Mn4MoHf in #216 | DFT-PBEsol | crystal density: 10.75 g/cm³ | formation energy with respect to competing phases: 55 meV atom⁻¹ | density of states at the Fermi level: 1.46 per eV per atom
La2O3 in #166 | DFT (r2SCAN) | crystal density: 5.56 g/cm³ | E_coh per atom: 6.73 eV/atom; vs experiment: La2O3 (P-3m1): cohesive energy 7.052 eV per atom (heats of formation); La2O3 (hexagonal, P-3m1): density 6.51 g/cm³ (X-ray)
Ni3Cr3V in #107 | DFT (r2SCAN) | crystal density: 7.59 g/cm³ | formation energy with respect to competing phases: 122 meV atom⁻¹ | E_coh per atom: 4.16 eV/atom | density of states at the Fermi level: 0.80 per eV per atom
Tc2K3O4F3 in #139 | DFT (r2SCAN) | crystal density: 4.34 g/cm³ | formation energy with respect to competing phases: 99 meV atom⁻¹ | E_coh per atom: 4.62 eV/atom
CuCoS4C4N4 in #10 | r2SCAN+rVV10 | crystal density: 2.69 g/cm³ | formation energy with respect to competing phases: 358 meV atom⁻¹ | E_coh per atom: 4.91 eV/atom
PdGeS3 in #12 | rev-vdW-DF2 | crystal density: 4.24 g/cm³ | formation energy with respect to competing phases: -5 meV atom⁻¹; vs experiment: PdGeS3 (monoclinic): density 4.298 g/cm³ (X-ray density)
Ta3TiO8 in #71 | DFT (r2SCAN) | crystal density: 8.62 g/cm³ | formation energy with respect to competing phases: 47 meV atom⁻¹ | E_coh per atom: 7.25 eV/atom | density of states at the Fermi level: 0.28 per eV per atom
InFeCuO4 in #8 | r2SCAN+U | crystal density: 6.04 g/cm³ | formation energy with respect to competing phases: 42 meV atom⁻¹
ZrTiGe2N5 in P21/m | DFT (r2SCAN) | crystal density: 5.50 g/cm³ | formation energy with respect to competing phases: 79 meV atom⁻¹ | E_coh per atom: 5.59 eV/atom
WFe2Be in Fm-3m | DFT (r2SCAN) | crystal density: 10.79 g/cm³ | formation energy with respect to competing phases: 225 meV atom⁻¹ | E_coh per atom: 5.17 eV/atom | density of states at the Fermi level: 0.34 per eV per atom
BeGa2GeN4 in C2221 | DFT (r2SCAN) | crystal density: 5.39 g/cm³ | formation energy with respect to competing phases: 65 meV atom⁻¹ | E_coh per atom: 4.71 eV/atom
Ga3MnRb in #221 | DFT (r2SCAN) | crystal density: 5.25 g/cm³ | E_coh per atom: 2.50 eV/atom | density of states at the Fermi level: 0.194 per eV per atom
Sc2Zn3Ba3S9 in #15, ISPIN = 1 | DFT (r2SCAN) | crystal density: 4.04 g/cm³ | E_coh per atom: 4.47 eV/atom
PdCu2Bi in C2/m | r2SCAN+rVV10 | crystal density: 11.05 g/cm³ | formation energy with respect to competing phases: 48 meV atom⁻¹ | E_coh per atom: 3.92 eV/atom | density of states at the Fermi level: 0.34 per eV per atom
Ag3Mg3Sc4 in #129 | DFT (r2SCAN) | crystal density: 4.58 g/cm³ | formation energy with respect to competing phases: 9 meV atom⁻¹ | density of states at the Fermi level: 0.72 per eV per atom
SnZn2Co5MoHf in #12 | DFT (r2SCAN) | crystal density: 10.11 g/cm³ | E_coh per atom: 4.26 eV/atom | density of states at the Fermi level: 0.407 per eV per atom
SnMg2F6 in #162 | DFT (r2SCAN) | crystal density: 3.83 g/cm³ | formation energy with respect to competing phases: 64 meV atom⁻¹ | E_coh per atom: 4.62 eV/atom
Ga2TeSe in #160 | r2SCAN+rVV10 | crystal density: 5.23 g/cm³ | formation energy with respect to competing phases: 33 meV atom⁻¹ | E_coh per atom: 3.33 eV/atom
pyrite-type ReN2 | DFT (r2SCAN) | crystal density: 11.94 g/cm³ | formation energy with respect to competing phases: 640 meV atom⁻¹ | E_coh per atom: 5.12 eV/atom
Nb3Al2C in P4132 | DFT (r2SCAN) | crystal density: 6.41 g/cm³ | formation energy with respect to competing phases: -24 meV atom⁻¹ | E_coh per atom: 6.24 eV/atom | density of states at the Fermi level: 0.29 per eV per atom
TiSrF6 in #87 | DFT (r2SCAN) | crystal density: 2.67 g/cm³ | E_coh per atom: 5.38 eV/atom
ZnScInSe4 in C2/c | r2SCAN+rVV10 | crystal density: 5.10 g/cm³ | formation energy with respect to competing phases: 63 meV atom⁻¹ | E_coh per atom: 3.89 eV/atom
MoSnBaO6 in #12 | DFT (r2SCAN) | crystal density: 4.13 g/cm³ | formation energy with respect to competing phases: 231 meV atom⁻¹ | E_coh per atom: 5.34 eV/atom
ScSiSe in #164 | r2SCAN+rVV10 | crystal density: 3.78 g/cm³ | formation energy with respect to competing phases: 256 meV atom⁻¹ | E_coh per atom: 4.96 eV/atom | density of states at the Fermi level: 0.17 per eV per atom
VNb2O3 in #123 | DFT (r2SCAN) | crystal density: 6.67 g/cm³ | formation energy with respect to competing phases: 38 meV atom⁻¹ | E_coh per atom: 6.54 eV/atom | density of states at the Fermi level: 0.40 per eV per atom
ZnRhTa in #65 | DFT (r2SCAN) | crystal density: 12.75 g/cm³ | formation energy with respect to competing phases: 71 meV atom⁻¹ | E_coh per atom: 5.37 eV/atom | density of states at the Fermi level: 0.40 per eV per atom
Nb5N4 in #1 | DFT (r2SCAN) | crystal density: 8.21 g/cm³ | formation energy with respect to competing phases: 72 meV atom⁻¹ | E_coh per atom: 6.87 eV/atom | density of states at the Fermi level: 0.31 per eV per atom
Nb3U in #166 | DFT (r2SCAN) | crystal density: 11.51 g/cm³ | formation energy with respect to competing phases: 69 meV atom⁻¹ | E_coh per atom: 6.12 eV/atom | density of states at the Fermi level: 1.18 per eV per atom
SnCuP in #164 | r2SCAN+rVV10 | crystal density: 6.35 g/cm³ | formation energy with respect to competing phases: 69 meV atom⁻¹ | E_coh per atom: 3.74 eV/atom | density of states at the Fermi level: 0.39 per eV per atom
GaFe2La6 in #71 | DFT (r2SCAN) | crystal density: 6.37 g/cm³ | formation energy with respect to competing phases: 115 meV atom⁻¹ | E_coh per atom: 4.03 eV/atom | density of states at the Fermi level: 0.81 per eV per atom
Cu2ThO4 in I41/a | r2SCAN+U | crystal density: 8.42 g/cm³ | formation energy with respect to competing phases: 71 meV atom⁻¹
Sn2SrO5 in #19 | DFT (r2SCAN) | crystal density: 6.01 g/cm³ | E_coh per atom: 5.01 eV/atom